A dilute Mn solute in ZrTiN2 [R-3m] was studied in r2SCAN, where its heat of solution of Mn equals -0.52 eV, its heat of solution of Mn at saturation equals -0.21 eV and its change of volume by one atom of Mn equals -2.8 Å³.
Zn4Cu4Sr3 [Immm, orthorhombic] was studied in r2SCAN+rVV10, where its magnetic moment equals 0.0 μB per atom.
Within HSE06, AlPO4 [I-4, tetragonal] is found to have a calculated band gap of 7.8 eV. When AlPO4 (phase not stated) is measured, the optical gap is 8.1 eV.
Within r2SCAN, Ta3AgO8 [Ibam, orthorhombic] is found to have an electronic permittivity of 5.79, a lowest optical vibration at Γ of 54 cm⁻¹ and a highest vibration at Γ, with the longitudinal shift of 862 cm⁻¹.
Al3Y12O5 [Ia-3d, cubic] was studied in r2SCAN, where its formation energy equals -1.6 eV per atom.
GeTe3(010) [P1, triclinic] was studied in r2SCAN+rVV10, where its surface energy equals 0.3 J/m².
AlRh2Er2(001) [Immm, orthorhombic] was studied in r2SCAN, where its adsorption energy of whole CH4 in r2SCAN equals -0.13 eV.
Within RPBE, WMn3Se6(11-23) [R3, rhombohedral] is found to have an adsorption energy of H by RPBE of -0.01 eV.